Calculated properties

Sc6Se5 (C2/m) | r2SCAN+rVV10 | ρ 4.77 g/cc | ΔE vs. competing phases 59 meV/atom | cohesion energy 5.16 eV per atom | electronic DOS g(EF) 0.57 per eV per atom